First-principles data

formula	functional	result
+2% strained Pt/Ni/Rh(111)	our DFT code (PBE)	d-band centre -2.50 eV; lowest exchange energy with the second layer 0.57 eV; height of OH above the scaling line 0.36 eV; overpotential of oxygen reduction 0.419 V; overpotential of hydrogen evolution 0.04 V
Pd-covered Ir(111) held at 110 °C	VASP (RPBE)	d-band centre -2.02 eV; lowest exchange energy with the second layer 0.57 eV; M-CO stretch of atop CO 430 cm⁻¹; CO coverage 0.46 ML